First-principles data

N on Se's site in free-standing monolayer WSe2 (2H) under 4% biaxial tension by HSE06 (remark: not checked against measurements) -> E^f[D^0] with N<sub>2</sub> gas and solid Se as reservoirs 1.99 eV
amorphous InGaZnO<sub>4</sub> with an OH coverage of 6.9 nm⁻², etch step *Zn + *OH + HF(g) + H2O(g) → *Zn-F + H2O(g) + H2O(g) (HF turning OH into H2O, with H2O as the proton's relay, with its F going to Zn), periodic surface cell, 1.16 nm² in area by r2SCAN+rVV10 (remark: one patch of a glass that a learned potential made; the surface is metastable, as it has a lower form) -> zero-point vibrational energy correction to the coadsorption energy of both reactants before reaction 0.16 eV, zero-point vibrational energy correction to the overall reaction energy, separated reactants to separated products -0.01 eV
Si(110) covered with hydrogen except at the reacting site, band of the Si-Si stretch of SiH2 bonded to two Si (mixed with the Si-Si stretch of SiH3 bonded to Si; motion of the slab's own bonds; one mode per cell) at the reacting site after the step Si2H6(g) → Si2H5* + H* (at two bonded surface atoms (bare Si and bare Si)), computational cell 1.3 nm² in area by r2SCAN+rVV10 (remark: not checked against measurements; this method's intensities are noisy on Si and Ge, and weak ones by twofold or more; the product may have lower forms) -> surface-normal component of the infrared intensity per cell 0.3 km/mol
Ir(111)-(2×2) with 0.25 ML of O in fcc sites, surface Ir atom (bonded to H and 9 Ir, and to C of the adsorbate; 1.2 Å below the adsorbate-free surface's top heavy atom) beside intact adsorbed CH2, θ = 0.98 nm⁻² by r2SCAN on r2SCAN+rVV10 geometries (remark: partly dissociated, with a bond stretched by over 18%; at best metastable, as a reacted form is lower) -> Bader effective charge of iridium in the ground state 0.05 e, Bader charge of Ir with the core hole (hole charge included) -0.10 e
SiCl<sub>3</sub>* dissociation to SiCl<sub>2</sub>* + Cl* at the (0001) surface of cobalt by r2SCAN+rVV10//rev-vdW-DF2 (remark: not checked against measurements) -> ΔE of reaction with adsorbates at infinite separation -0.63 eV
C on Si's site near the interface of SiO2 on Si(001), d<sub>int</sub> = 3.8 Å (in Si, from interface #1) by HISS (remark: one site in one model; shallow levels aren't counted) -> equilibrium charge state for any Fermi level position in the Si gap 0.00 e
gas-phase ion-pair formation e⁻ + Si(NMe2)(OEt) → Si(OEt)⁺ + NMe2⁻ + e⁻ by r2SCAN-D4//ωB97X-D3(BJ) (remark: not checked against measurements) -> thermochemical threshold at 0 K 9.56 eV
CH<sub>3</sub>CH on the (111) surface of rhodium by r2SCAN+rVV10//rev-vdW-DF2 (remark: the same calculation in rev-vdW-DF2 missed its lab check; some starts fell apart, so it may be short-lived; the slab's lower magnetic state isn't used) -> formation energy referenced to gas-phase CH<sub>4</sub> and H<sub>2</sub> 1.12 eV
bare W(110) surface, HfCl4 adsorbed on a full inhibitor layer of bis(dimethylamino)dimethylsilane (bound by SiMe2(NMe2)2 → SiC4H12N* + C2H6N*; 1.3 per nm²), less one molecule per cell,, 1.48 nm² of surface per supercell by transition-state theory on r2SCAN+rVV10 (remark: not checked against measurements; with estimated vibrations) -> Arrhenius E<sub>a</sub> for molecular desorption at 250 °C 2.88 eV, log10 of the pre-exponential factor for molecular desorption in s⁻¹ at 250 °C 18.3, log10 of the first-order rate constant for molecular desorption in s⁻¹ at 150 °C -16.0, log10 of the first-order rate constant for molecular desorption in s⁻¹ at 250 °C -9.5, log10 of the first-order rate constant for molecular desorption in s⁻¹ at 350 °C -5.0
the aqueous cleavage of the Sn-O bond of Sn(CH3)(OH)2-OSn(OH)2CH3 (a cluster model of a tin-oxo resist) by HF, 3 further explicit waters, etchant at 1 mol/L, a path on which the metal first binds the new group by PBE0-D3(BJ)/SMD//B3LYP-D4 (remark: this method missed its lab check; the metal has fewer neighbors than in many solids, so may react far more easily than its film; the metal may hold too few waters; ωB97M-V's barriers on metals are below measured ones; forms with a further bridge, which can be much lower, were left out) -> free energy of activation ΔG<sub>act</sub> (25 °C, max. rise from reactants or any prior minimum) 40.1 kJ mol⁻¹, log₁₀(k<sub>TST</sub>/s⁻¹) per bond (25 °C, [etchant] = 1 M) 5.8
amorphous SiO2 with 4.1 OH per nm², reaction O-H* + RuO4 → O-RuO3(OH)* at a full inhibitor layer of trimethoxy(propyl)silane (bound by Si(nPr)(OMe)3 + H* → SiC5H13O2* + CH4O; 2.8 per nm²), 1.45 nm² cell, gas at 10 Pa by transition-state theory on rev-vdW-DF2//r2SCAN+rVV10 (remark: not checked against measurements; an unconfirmed saddle; one patch of a glass that a learned potential made; the product can fall back, so it assumes a further step that takes 1 s; the slab has a lower form; with estimated vibrations) -> log10 of the net rate per site in s⁻¹ at 150 °C, ignoring competing reactions -30.8, log10 of the net rate per site in s⁻¹ at 250 °C, ignoring competing reactions -27.2, log10 of the net rate per site in s⁻¹ at 350 °C, ignoring competing reactions -24.8
C<sub>7</sub>H<sub>6</sub>O<sub>3</sub> (solvent: water), singlet, protonated at carboxyl O and phenolic O; ligand, in any protonation state: salicylate by ωB97M-V/SMD//B3LYP-D4 with no outer waters -> charge of the most negative donor atom in the intrinsic atomic orbital basis -0.59 e, partial charge on the most positive H atom from intrinsic atomic orbital analysis 0.435 e
bare Pt(111) surface, reaction MoO2Cl2 → MoO2Cl* + Cl* (dissociative adsorption), slab model with a 1.07 nm² lateral cell by transition-state theory on r2SCAN+rVV10 (remark: this method missed its lab check on barriers; a higher saddle may lie on the way; a lower path may exist; its electronic state is in doubt; the saddle covers only a later part of the step; the saddle may be that of another motion) -> decadic logarithm of the kinetic constant in 1/s from the starting configuration of the reaction path at 100 °C 11.4, decadic logarithm of the kinetic constant in 1/s from the starting configuration of the reaction path at 200 °C 11.6, decadic logarithm of the kinetic constant in 1/s from the starting configuration of the reaction path at 300 °C 11.8, decadic logarithm of the kinetic constant in 1/s from the starting configuration of the reaction path at 400 °C 11.9
B-substituted tetragonal MoSi<sub>2</sub>(110) (one Mo site, 4.6 Å below the Mo/Si-terminated surface), B displaced from the lattice site after relaxation by rev-vdW-DF2 (remark: this method missed its lab check on pure metals; metastable, as the impurity lies lower away from the site) -> reaction energy of B-for-Mo substitution by BH<sub>3</sub> gas, with 3/2 H<sub>2</sub>(g) and solid Mo as by-products 4.10 eV
cubic CaF<sub>2</sub>, point defect O<sub>F</sub>, charge -1, atom: Ca with 1 O at 2.22 Å and 7 F at 2.38 to 2.49 Å, 2.2 Å from the defect by r²SCAN -> ground-state partial charge on calcium from Bader analysis 1.65 e, Bader charge difference Δq of Ca (defective minus pristine crystal) -0.04 e
Re2P (Pnma), r2SCAN structure, axes b < a < c by r²SCAN -> v<sub>F</sub> (Fermi-surface average) 5.09 ×10⁵ m/s
V3B2 (P4/mbm) by rev-vdW-DF2 (remark: not checked against measurements) -> formation energy per atom -0.74 eV per atom [measured: formation enthalpy = -303.76 kJ/mol (298 K)]
aqueous Al(OH)<sub>2</sub>(H<sub>2</sub>O)-SbH<sub>2</sub> + HF reaction (Al–Sb cleavage, AlSb cluster model), 3 extra explicit H2O, [etchant] = 1 M, incoming ligand coordinates to the metal first by r2SCAN-D4/SMD//B3LYP-D4 (remark: this method missed its lab check; includes the metal's uptake of water; the metal may hold too few waters) -> reactant-complex free energy at 25 °C, referenced to the free reactants -21.5 kJ mol⁻¹, Gibbs free energy difference ΔG at 25 °C of transition state 1 (Al-F formation accompanied by H transfer) with respect to the sum of the isolated reactants 16.6 kJ mol⁻¹, Gibbs free energy at 25 °C of intermediate Int1 (after the metal binds a new ligand other than water, before bond cleavage) referenced to the infinitely separated reactants -49.9 kJ mol⁻¹, Gibbs free energy of TS2 (Al–Sb bond cleavage) relative to the separated reactants at 25 °C -24.6 kJ mol⁻¹, Gibbs energy of the second intermediate relative to the separated reactants (with the bond broken and a new group other than water on the metal, 25 °C) -42.9 kJ/mol, ΔG(separated reactants → H-transfer TS3) at 25 °C -44.0 kJ mol⁻¹
free-standing wz-AlN(10-10) (bulk space group P6_3mc, thickness of 2 cation layers), clean surface by one-shot HSE06 on r2SCAN+rVV10 orbitals and geometries (remark: not checked against measurements; it may have no barrier to the lower form; only metastable; the k-mesh can miss a band edge) -> electron affinity from the bulk CBM, averaged over both surfaces 1.18 eV
VAl<sub>10</sub> (Fd-3m, #227) by r2SCAN+rVV10//rev-vdW-DF2 (remark: not checked against measurements) -> formation free energy at 200 °C including harmonic vibrational contributions -0.081 eV per atom, formation free energy at 300 °C including harmonic vibrational contributions -0.079 eV per atom, formation free energy at 400 °C including harmonic vibrational contributions -0.076 eV per atom
Pt(CH<sub>3</sub>)<sub>2</sub>(CO)<sub>2</sub>(ads) → Pt(CH<sub>2</sub>)(CH<sub>3</sub>)(CO)<sub>2</sub>(ads) + H(ads) on Si-terminated PtSi(011) (axes b < a < c) by rev-vdW-DF2 (remark: this method puts whole depositions too far uphill) -> ΔE of reaction with adsorbates at infinite separation -0.87 eV
a shorted capacitor of tetragonal (P4mm) PbTiO3 (001) between SrO-ended SrRuO3(001) electrodes, 17 cation planes thick, ending in TiO2, cubic perovskite SrRuO3 strained to fit the film, abrupt single-domain model, with Al in place of all the outermost cations at its top interface, polarized toward the top interface by HSE06 band edges on the r2SCAN+rVV10 line-up (remark: this method missed its lab check; carriers spilled into the film in r2SCAN+rVV10, so barriers and fields reflect a pinned band edge, not the interface) -> Schottky barrier for electrons Φ<sub>Bn</sub> (P away from the contact) 2.57 eV, φ<sub>Bn</sub> at the interface where P points from the film into the electrode 1.58 eV, E<sub>F</sub> − E<sub>V</sub> at the interface that the polarisation points away from 0.33 eV, Schottky barrier for holes Φ<sub>Bp</sub> (P toward the contact) 1.32 eV
Y/Sb co-substituted rutile TiO<sub>2</sub> (1 Y and 1 Sb per 8 f.u., each replacing one Ti), lowest arrangement found, stress-free, space group C2/m, the ideal rutile cell's axes a ≤ b, single domain at 0 K and fixed strain by r2SCAN+rVV10 with PBEsol's Born charges and ε∞ (remark: this method missed its lab check; functionals disagree on whether it's polar; undoped rutile TiO2 comes out much too soft) -> avg. static dielectric constant κ 105, static ε<sub>r</sub> (E ∥ a) 83.4, zero-frequency dielectric constant for E ∥ b 83.4, static dielectric tensor component ε<sub>cc</sub> 147
a Si vacancy with added 3 H near the interface of HfO2/SiO2 on Si0.75Ge0.25(001) strained to Si, 3.1 Å into the Si0.75Ge0.25 from interface 1, the upper (001) face of Si0.75Ge0.25 against SiO2 by HISS (remark: one site in one model; the defect moves or rebonds away from this site; an unsure charge correction; not checked against measurements) -> passivation energy ΔE<sub>pass</sub> w.r.t. molecular H<sub>2</sub> at E<sub>F</sub> − E<sub>VBM</sub> = E<sub>g</sub>/2 in Si<sub>0.75</sub>Ge<sub>0.25</sub> (< 0 if exothermic) 0.43 eV